- clean TiO₂ anatase (101), ordered monolayer of the phosphonic acid C4H11O3P (R-PO(OH)2 → RPO3H* + H*, R = butyl, H* on a surface anion), 3.45 molecules per nm², 2 per cell: rev-vdW-DF2 (remark: this kind of calculation missed its lab check; such changes were mostly too negative) change in work function on coating (the step in the vacuum level, with no band bending) -1.43 eV
- bare Ag(111), ordered monolayer of the carboxylic acid C5H10O2 (R-COOH → RCOO* + ½ H2, R = butyl), 4.63 molecules per nm², 1 per cell: r²SCAN+rVV10 on rev-vdW-DF2 geometries (remark: this kind of calculation missed its lab check; such changes were mostly too negative) change in work function on coating -0.40 eV
- bare Cu(111), ordered monolayer of the phosphonic acid C12H27O3P (R-PO(OH)2 → RPO3* + H2, R = dodecyl), 3.64 molecules per nm², 1 per cell: r²SCAN+rVV10 on rev-vdW-DF2 geometries (remark: this kind of calculation missed its lab check; such changes were mostly too negative) change in work function on coating -0.71 eV
- unmodified ZrO₂(1̄11) in the monoclinic phase, ordered monolayer of the phosphonic acid C8H19O3P (R-PO(OH)2 → RPO3H* + H*, R = octyl, H* on a surface anion), 2.25 molecules per nm², 1 per cell: r²SCAN+rVV10 on rev-vdW-DF2 geometries (remark: this kind of calculation missed its lab check; such changes were mostly too negative; protons moved, so the layer isn't quite the equation's product) change in work function on coating (the step in the vacuum level, with no band bending) -1.04 eV